Calculated properties

| Crystal | Case | Functional | r(O···H) of the scissile bond in the transition structure [angstrom] | d_TS(N-H), forming bond [angstrom] | Imaginary frequency of the transition state (magnitude, rigid slab) [cm⁻¹] | Transition-state net Bader charge of the adsorbate [e] | Zero-point energy correction to the forward activation energy [eV] |
|---|---|---|---|---|---|---|---|
| elementary step Me-amd_ads + CH3OH_ads → HMe-amd_ads + CH3O_ads on the (0001) facet of Ru | HMe-amd: N,N'-dimethylacetamidine, Me-amd: N,N'-dimethylacetamidinate | rev-vdW-DF2 | 1.19 | 1.31 | 755 | -0.65 | -0.12 |